Calculated properties

[transition-state theory on rev-vdW-DF2//r2SCAN+rVV10] methylated amorphous SiO2 (a model of SiOCH), with 2.8 Si-CH3 and 1.4 OH per nm², reaction O-H* + Ta(NMe2)5 → O-Ta(NMe2)4* + HNMe2 (Ta(NMe2)5 = pentakis(dimethylamido)tantalum), 1.45 nm² cell, gas at 10 Pa (remark: this method missed its lab check on sticking probabilities; one patch of a glass that a learned potential made; the slab may have a lower form): log10 of the net rate per site in s⁻¹ at 150 °C, ignoring competing reactions = 4.1, log10 of the net rate per site in s⁻¹ at 250 °C, ignoring competing reactions = 4.0, log10 of the net rate per site in s⁻¹ at 350 °C, ignoring competing reactions = 3.9, log10 of the net rate per site in s⁻¹ at 450 °C, ignoring competing reactions = 3.4